DFT results

Q: What does DFT-r2SCAN give for ZnCuSr2O4 in P4/mmm, no. 123 (-1% biaxial strain in the (001) plane) (remark: without LO-TO splitting)?
A: The top optical phonon is 764 cm⁻¹.

Task: estimate the PET-MAD-S 1.6 (machine-learned potential) result for VWTa4 in P4/mmm, no. 123.
Answer: bulk modulus 158 GPa